When a neutral C_i center in C3Hf4N3Nb2 in P2/m, no. 10 (24-atom cell) is calculated with r2SCAN, the D(E) averaged from about 0.4 eV below to about 0.4 eV above EF is 0.267 states/eV per atom.

We ran r2SCAN on Si substituting for Al in MgInAlSe4 in I-4 (1 in 8) and found that its a is 5.984 angstrom, its unit-cell edge length c is 10.84 angstrom, its average of the 4 shortest interatomic distances from the doping site is 2.292 angstrom and its ΔV/V (per-atom volumes) is 0.832 %.

When B3Mo5 in Fmmm, no. 69 is calculated with r2SCAN, the a is 8.316 angstrom, the b-axis length is 8.322 angstrom and the unit-cell edge length c is 10.86 angstrom.

We ran HSE06 on Ca substituting for Sc (next to 5 Cl and 1 Co) in Sc7CoCl12 in R-3 (1 in 14) and found that its theoretical widest band gap in the vicinity of the Fermi level is 0.694 eV, its theoretical gap between the highest occupied and lowest unoccupied levels is 0.694 eV, its total spin moment per cell is 1 Bohr magnetons and its largest local magnetic moment (spin contribution) is 0.811 Bohr magnetons.

We ran LAK on Li4HfTi3Rh4Pb4 in P-43m and found that its volume is 17.0 Å³ per atom.

When alpha-potassium tetrabromozincate in P2_1/m, no. 11 is calculated with PBEsol+D3, the theoretical widest band gap in the vicinity of the Fermi level is 3.528 eV and the theoretical gap between the highest occupied and lowest unoccupied levels is 3.528 eV.

We ran PBEsol on a neutral Ga_Ge center (site 2 of 3) in GaGe4La2Zn3 in P-4m2, no. 115 (30-atom cell) and found that its D(E) averaged from about 0.4 eV below to about 0.4 eV above EF is 0.342 states/eV per atom.

When NbCoSi in Pnma is calculated with r2SCAN, the a is 6.214 angstrom, the b-axis length is 3.638 angstrom, the unit-cell edge length c is 6.998 angstrom, the density is 7.554 g cm⁻³, the average nearest-neighbor distance ⟨dNN⟩ is 2.389 angstrom and the average distance between Nb and its 11 nearest neighbours is 2.738 angstrom.

We ran HSE06 on Sc substituting for Al in γ-TiAl in P4/mmm (1 in 16) and found that its D(E) averaged from about 0.4 eV below to about 0.4 eV above EF is 0.650 states/eV per atom.

We ran mBEEF on Co2Mo2W (110) in I4mm, no. 107 (4.4 Å film) (remark: doubtful: it includes the strain energy of another functional's geometry) and found that its surface formation energy is 2.73 J m⁻².

When AlAu2LaZn (100) in I-4m2, no. 119 (8.4 Å film) is calculated with HSE06 (remark: doubtful: it includes the strain energy of another functional's geometry), the surface formation energy is 1.13 J m⁻².

We ran LDA on Rh3Sn (10-10) in P6_3/mmc, no. 194 (14.5 Å film) (remark: doubtful: it includes the strain energy of another functional's geometry) and found that its surface formation energy is 1.71 J m⁻².

When GdO4Ru in P2_1/c, no. 14 is calculated with r2SCAN (remark: not the ground state), the D(E) averaged from about 0.4 eV below to about 0.4 eV above EF is 0.243 states/eV per atom, the spin polarisation near the Fermi level is 52.87 % and the largest local magnetic moment (spin contribution) is 6.770 Bohr magnetons.

When a neutral Ag_Bi center in AgBiPd6 in P4/mmm, no. 123 (32-atom cell) is calculated with PBEsol, the D(E) averaged from about 0.4 eV below to about 0.4 eV above EF is 0.863 states/eV per atom.

When a (100)-oriented slab of Ni3Sr2 (about 8 Å thick, with Eu for the outermost Sr) is calculated with r2SCAN, the spin polarisation near the Fermi level is 50.32 % and the largest local magnetic moment (spin contribution) is 6.948 Bohr magnetons.

When a Zr_Ti center (13-fold site) in CuMnTi4 in P4/mmm, no. 123 (1 in 16) is calculated with optPBE-vdW, the D(E) averaged from about 0.4 eV below to about 0.4 eV above EF is 1.302 states/eV per atom.

We ran PBEsol on a Ga_Cd center in CdF2 (cadmium fluoride) in P4_2/mnm, no. 136 (1 in 8) and found that its ΔE_sub is -0.42 eV.

When a neutral Mg_Pd center (6-fold site) in MgPdZr in P31m, no. 157 (27-atom cell, from the pure elements) is calculated with PBEsol, the ΔEf is 2.36 eV.

When CsCO3 in R-3c is calculated with MACE-MPA-0 (machine-learned potential) (remark: doubtful: it relaxed to a cell whose proportions differ from the given one's by over 8%), the elastic stiffness constant C44 is 4.92 GPa, the Poisson's ratio (Hill) is 0.383, the isotropic aggregate VP is 3.091 km/s, the transverse elastic wave velocity in the polycrystal is 1.346 km/s and the Debye temperature from elastic wave velocities is 158.4 K.

When Al2B3P4As in R3m is calculated with r2SCAN, the a is 3.495 angstrom, the unit-cell edge length c is 43.91 angstrom, the density is 3.059 g cm⁻³, the average nearest-neighbor distance ⟨dNN⟩ is 2.089 angstrom and the shortest interatomic contact is 1.956 angstrom.

When the (100) surface of TaNbSn in I4mm (8.8 Å film) is calculated with SevenNet-l3i5 (machine-learned potential), the surface formation energy is 1.51 J m⁻².

We ran PET-OMat-S (machine-learned potential) on Mn6SiV5 (010) in Cmmm, no. 65 (12.0 Å film) and found that its surface formation energy is 3.01 J m⁻².

When Pt2Ti (010) in Immm, no. 71 (9.4 Å film) is calculated with PBEsol, the surface formation energy is 2.80 J m⁻².

We ran HISS on Al6Co5 in C2/m, no. 12 and found that its D(E) averaged from about 0.4 eV below to about 0.4 eV above EF is 0.227 states/eV per atom.

We ran PET-OMAD-S (machine-learned potential) on As2BaP in C2/m, no. 12 and found that its formation energy from the elements is -0.64 eV atom⁻¹.

When NiRhY3 (010) in P2_1/m, no. 11 (5.9 Å film) is calculated with r2SCAN+rVV10, the D(E) averaged from about 0.2 eV below to about 0.2 eV above EF is 0.682 states/eV per atom.

We ran HSE12s on the (100) surface of Ba8Ca in I4/mmm (6.4 Å film) (remark: doubtful: it includes the strain energy of another functional's geometry) and found that its surface formation energy is 0.36 J m⁻².

When a neutral Vac_S center (next to 3 Hg and 1 Zn) in HgSSeZn in Pm, no. 6 (32-atom cell) is calculated with HSE06, the theoretical widest band gap in the vicinity of the Fermi level is 1.780 eV and the theoretical gap between the highest occupied and lowest unoccupied levels is 1.780 eV.

We ran GAM on a Ni_Co center in CoCr3Nb2 in R-3m, no. 166 (1 in 4) (remark: doubtful: it includes the strain energy of another functional's geometry) and found that its ΔE_sub is -0.19 eV.

We ran r2SCAN+rVV10 on a neutral B interstitial in Sc2CrPt9 in P4/mmm (24-atom cell) and found that its D(E) averaged from about 0.4 eV below to about 0.4 eV above EF is 0.657 states/eV per atom, its spin polarisation near the Fermi level is 33.01 %, its total spin moment per cell is 6.249 Bohr magnetons and its largest local magnetic moment (spin contribution) is 3.451 Bohr magnetons.

When Al3Co2Ni (11-20) in P3m1, no. 156 (6.7 Å film) is calculated with HISS, the D(E) averaged from about 0.2 eV below to about 0.2 eV above EF is 0.204 states/eV per atom, the spin polarisation near the Fermi level is 5.32 % and the largest local magnetic moment (spin contribution) is 1.958 Bohr magnetons.

When a neutral O vacancy (site 4 of 4) in Hf2TaNbO8 in Cmm2 (24-atom cell, from the pure elements) is calculated with SCAN+rVV10 (remark: doubtful: it includes the strain energy of another functional's geometry), the ΔEf is 5.87 eV.